First-principles data

crystal, symmetry, system, theory, result
cubic double perovskite Ba2CaMoO6, -, "(110) face, 8.8 Å thin film", PBEsol, calculated E_g (direct) 1.880 eV
Mo1 S3 Se1 W1, No. 156, -, r²SCAN+rVV10, calculated max. energy gap near E_F 0.813 eV; calculated ε(lowest unoccupied) − ε(highest occupied) 0.813 eV